{"compound": "one Pd atom adsorbed on 6% biaxially tensile-strained free-standing pristine monolayer h-BN", "method": "HSE06+rVV10 on r2SCAN+rVV10 geometries", "remark": "not checked against measurements", "through-sheet diffusion barrier from where the atom lands [eV]": 4.02}
{"compound": "interstitially incorporated Li in amorphous Y2Si2O7", "system": "Fermi level at mid-gap", "method": "HSE06 on r2SCAN geometries", "remark": "not checked against measurements; a learned potential made the glass", "ground-state charge state [e]": 1}
{"compound": "elementary step SiCl2I2* → SiCl2I* + I* on the Si-terminated (011) surface of IrSi (axes b < a < c)", "method": "optB88-vdW//rev-vdW-DF2", "remark": "not checked against measurements", "reaction energy relative to isolated adsorbed species, without coadsorbate interactions [eV]": -1.74}
{"compound": "protolytic equilibrium [Ta(C6H6O7)(OH)3(H2O)] ⇌ H⁺ + [Ta(C6H5O7)(OH)3]⁻ + H2O in aqueous medium", "system": "ligand, in any protonation state: citrate", "method": "ωB97M-V/C-PCM//B3LYP-D4 with no outer waters and a literature proton hydration energy", "remark": "the same calculation in ωB97M-V/SMD missed its lab check", "pKa (25 °C)": -5.8}